Calculated properties

Cs3TmSc2Te6 (space group C2/m)
functional: r2SCAN+rVV10
nearest-neighbour bond length d(Sc–Te): 2.97 Å
nearest-neighbour bond length d(Tm–Te): 3.04 Å
nearest-neighbour bond length d(Cs–Te): 3.72 Å

MgAg2Au (space group P4/mmm)
functional: r2SCAN
occupation n_4d per Ag atom: 9.9
centre of gravity of the occupied Ag 4d states with respect to the Fermi energy: -5.09 eV
occupation n_5d per Au atom: 9.8
centre of gravity of the occupied Au 5d states with respect to the Fermi energy: -4.81 eV

ScWMo2 (space group Imm2)
functional: r2SCAN
principal component of the electric field gradient at the scandium site: 1.73 ×10²¹ V/m²
EFG asymmetry parameter η at the Sc site: 0.16
magnitude of the Sc quadrupole coupling constant: 9.20 MHz
highest NQR transition frequency for Sc: 1.97 MHz
principal component of the electric field gradient at the tungsten site: 13.5 ×10²¹ V/m²
EFG asymmetry parameter η at the W site: 0.20

Rb2ScPu3O12 (space group C2)
functional: r2SCAN
energy above hull (E_hull): 78 meV per atom
cohesive energy (E_coh): 5.40 eV per atom
theoretical density: 5.92 g/cm3
E_form (SOC): -2.752 eV per atom

Li2SnCl6 (space group P-31m)
functional: r2SCAN+rVV10
calculated minimum direct band gap with spin-orbit coupling: 3.45 eV

LiSc3Pu3S8 (space group R-3m)
functional: r2SCAN
nearest-neighbour bond length d(Sc–S): 2.61 Å
nearest-neighbour bond length d(Li–S): 2.66 Å
nearest-neighbour bond length d(Pu–S): 2.77 Å

TaNi5Zn4 (space group P4/mmm)
functional: r2SCAN
calculated Eg: 0.00 eV

PbZrS3 (space group Pnma)
functional: r2SCAN shifted to the HSE06 gap
static refractive index n(0): 2.84
high-frequency relative permittivity: 8.07
real part of the complex refractive index at 589 nm: 3.20
long-wavelength birefringence: 0.117
optical birefringence at 589 nm: 0.187
E_onset (direct absorption, α = 1/μm): 2.30 eV

PuMo2Si2C (space group P4/mmm)
functional: r2SCAN
g(EF): 0.33 per eV per atom

Ba2OTe (space group P4/nmm)
functional: r2SCAN+rVV10 shifted to the HSE06 gap
calculated absorption threshold measured from the band-gap energy: 0.23 eV
E_onset (direct absorption, α = 10/μm): 3.61 eV
α_direct at λ = 589 nm: 0.00 per μm
maximum theoretical PV efficiency for a 0.5-micrometer-thick absorber (direct absorption only): 6.0 %

NbNi2S3 (space group P21/m)
functional: r2SCAN+rVV10
occupation n_3d per Ni atom: 8.8
centre of gravity of the occupied Ni 3d states with respect to the Fermi energy: -2.02 eV
occupation n_4d per Nb atom: 4.2
centre of gravity of the occupied Nb 4d states with respect to the Fermi energy: -3.61 eV
occupation n_3p per S atom: 4.5
centre of gravity of the occupied S 3p states with respect to the Fermi energy: -4.35 eV

ScHfAg2Sn2 (space group P3m1)
functional: r2SCAN
⟨q_Bader⟩(Sc): 1.47 e
⟨q_Bader⟩(Hf): 1.27 e
⟨q_Bader⟩(Ag): -0.76 e
⟨q_Bader⟩(Sn): -0.61 e

Cs2PmUSe4 (space group P2/m)
functional: HSE06
remark: 4f levels left out
calculated Eg: 0.75 eV

Na14Zn2S9 (space group P-3)
functional: r2SCAN
energy separation between the two highest valence bands: 0.00 eV

Ba2Au2Sn3 (space group Cmcm)
functional: r2SCAN
volume per atom: 29.7 Å3/atom

Ba3Pd7Ga2 (space group R-3m)
functional: r2SCAN
small-sphere absorption in water over the 400–700 nm range: 17 μm²/μm³
small-sphere absorption in water over the 700–1350 nm range: 6.9 μm²/μm³

Mg5MnSb4 (space group P3m1)
functional: r2SCAN+rVV10
net spin moment: 0.00 μB per atom

NiSn2F6 (space group P-3)
functional: r2SCAN+U+rVV10
abs(m_spin) on Ni (SOC): 1.75 Bohr magnetons

CsK2TiF6 (space group P2_1/c)
functional: r2SCAN+U
magnitude of the K quadrupole coupling constant: 2.52 MHz
highest NQR transition frequency for K: 1.45 MHz
principal component of the electric field gradient at the titanium site: 8.29 ×10²¹ V/m²
EFG asymmetry parameter η at the Ti site: 0.24
magnitude of the Ti quadrupole coupling constant: 49.5 MHz
highest NQR transition frequency for Ti: 10.6 MHz

Np2SnCl8 (space group C2/m)
functional: r2SCAN+rVV10 shifted to the HSE06 gap
E_onset (direct absorption, α = 1/μm): 3.13 eV
calculated absorption threshold measured from the band-gap energy: 0.11 eV
E_onset (direct absorption, α = 10/μm): 4.59 eV
α_direct at λ = 589 nm: 0.00 per μm
maximum theoretical PV efficiency for a 0.5-micrometer-thick absorber (direct absorption only): 2.9 %

NiRh2Pt (space group I-4m2)
functional: r2SCAN
single-crystal elastic constant C11: 363 GPa
single-crystal elastic constant C12: 217 GPa
single-crystal elastic constant C13: 184 GPa
single-crystal elastic constant C33: 369 GPa
single-crystal elastic constant C44: 147 GPa
single-crystal elastic constant C66: 163 GPa

U2FeAl20 (space group I-42m)
functional: r2SCAN
E_f: -0.09 eV per atom

Gd3Co4Ge13 (space group Pm-3n)
functional: r2SCAN
nearest-neighbour bond length d(Co–Ge): 2.39 Å
Ge–Ge nearest-neighbor distance: 2.68 Å
nearest-neighbour bond length d(Gd–Ge): 3.07 Å

Sc3HfP4 (space group Cmmm)
functional: r2SCAN
ρλ product along the least favorable axis: 21.7 ×10⁻¹⁶ Ω m²